The etch step (*CH2)Si(CH3)3 + HF(g) + H2O(g) → *CH3 + H2O(g) + SiF(CH3)3(g) (HF breaking the last Si-C back bond, with H2O as the proton's relay) on α-cristobalite SiO2(101) with 4.9 single silanols per nm² (1.63 nm² cell) was studied in HSE06-D3(BJ)//r2SCAN+rVV10 with a CCSD(T) cluster correction (remark: not checked against measurements), where its E_coads (both molecules before reaction, negative when bound) equals -1.26 eV, its ΔE (separated reactants → separated products) equals -1.23 eV, its E(adsorbed products) − E(separated reactants) equals -2.00 eV and its energy cost of releasing both volatile products from the surface into the gas phase equals 0.77 eV. Within r2SCAN + transition-state theory, interstitial H in amorphous In-Ga-Zn oxide (In:Ga:Zn = 5:1:3) (168-atom sample no. 2) (remark: a learned potential made the glass; the activation energy is too high, to judge by measurements) is found to have a log₁₀(D₀ / cm² s⁻¹) for charge state +1, 100–400 °C of -0.5. the reactant complex of the gas-phase protolysis Cu(iPr-amd) + (CH3)3CNH2 → Cu((CH3)3CNH) + HiPr-amd (singlet; HiPr-amd: N,N'-diisopropylacetamidine, iPr-amd: N,N'-diisopropylacetamidinate) was studied in PBE0-D3(BJ)//ωB97X-D3(BJ) (remark: not checked against measurements), where its enthalpy relative to the separated reactants at 298 K equals -145.4 kJ/mol. F on O's site in amorphous Ga-Zn oxide (Ga:Zn = 1:5) (at an O site originally bonded to Zn at 1.82 Å, Zn at 2.05 Å, Zn at 2.12 Å, Zn at 2.18 Å, Fermi level at the conduction band minimum, against ½F2 and ½O2) was studied in r2SCAN meta-GGA (remark: a learned potential made the glass; not checked against measurements; one site in one model), where its energy required to form the defect in charge state +1 equals -1.32 eV. Within ωB97M-V/SMD//B3LYP-D4, the second transition state in the aqueous cleavage of the Si-Cl bond of Si(SiH3)3-Cl (a cluster model of silicon after a halogen's etch) by acid hydrolysis with H3O⁺ (4 further explicit waters, etchant at 1 mol/L, associative path; at this point: Si-Cl breaks and 2 H transfers) is found to have a Wiberg bond index of the Si–Cl bond to the leaving group of 0.18, an IAO partial charge of the central Si of 0.39 e and a partial charge on the leaving chlorine from intrinsic atomic orbital analysis of -0.67 e. An Al atom (in AlCl2; bonded to 2 Cl, and to 2 O of the surface) of reacted AlCl3 (split into AlCl2 (on O and Zn) and Cl (on Zn)) on hydroxylated (0001) surface of wurtzite ZnO with 5.6 bridging OH groups per nm² (adsorbed at an areal density of 0.92/nm²) was studied in PBEsol ΔSCF on r2SCAN+rVV10 geometries (remark: its lab check passed, but had no case like this; the slab has an unscreened polarization field; the slab's own field lowers the top's lines by roughly 0.2 eV against the substrate's; its calibration, in a metal, may not carry over; other products may be lower), where its BE(Al 2p3/2) relative to E_vac of the surface prior to adsorption (single-line experimental calibration) equals 77.69 eV. Within r2SCAN on HSE06 geometries, a sulfur–gold defect pair (S_Si–Au_Si) in Si-I (q = +1, S = 1, approx. C3v) (remark: the ground state is unsure) is found to have a summed spin population Σρ(Au) of 0.36 electrons, a summed spin population Σρ(S) of 0.02 electrons and a summed spin population Σρ(Si) of 1.62 electrons. the reaction Ru(tmm)(CO)3* → Ru(tmm)(CO)2* + CO* on Ru(10-15) precovered with 2.4 tmm per nm² (1.69 nm² cell, tmm: trimethylenemethane) was studied in RPBE//rev-vdW-DF2 (remark: a ligand is bound by another atom than usual; the reactant is unbound in this method, so this means little), where its activation energy from the adsorbed reactant equals 0.00 eV.